First-principles data

## the reaction Mo(acac)3(g) + 5/4 CH3CH2OH(g) → Mo(s) + 7/2 CH3CCC(CH3)O(g) + 15/4 H2O(g), acac: acetylacetonate
optB88-vdW//rev-vdW-DF2 results
remark: this method missed its lab check, putting depositions too far uphill
electronic reaction energy: 8.77 eV
reaction free energy with each gas at 1 bar (200 °C): 3.83 eV
reaction free energy with each gas at 1 bar (300 °C): 2.88 eV
reaction free energy with each gas at 1 bar (400 °C): 1.94 eV